First-principles data

With rev-vdW-DF2//r2SCAN+rVV10, we obtain for the ligand transfer Cl* + HI → I* + HCl, which hands I to a top La atom (originally bonded to 8 Cl) on LaCl3(10-10) (cell area 1.96 nm²) (remark: not checked against measurements) an E_ads of the reactant prior to reaction (more negative = stronger binding) of -0.40 eV, a ΔEr from isolated reactants to desorbed products of 0.18 eV, an energy of reaction from the isolated reactants to the adsorbed products, without desorption of -0.13 eV, an E_des of the gaseous product of 0.31 eV and an energy change of reaction at infinite separation of reactants and products, using the lowest-energy form of the surface found of -0.02 eV.
Calculations on the etch step (*N)2(*NH)SiF + Cl(g) → (*N)2SiClF + *NH• (Cl• breaking the Si-N back bond (to *NH), from the Si side) on β-Si3N4(0001) with 6.0 F and 6.0 NH per nm² (1.50 nm² cell) with rev-vdW-DF2//r2SCAN+rVV10 (remark: not checked against measurements; the gas has taken charge in one state, which semilocal DFT tends to put too low; without the halogen atom's spin-orbit coupling) yield an E_ads of the reactant prior to reaction (more negative = stronger binding) of -0.69 eV.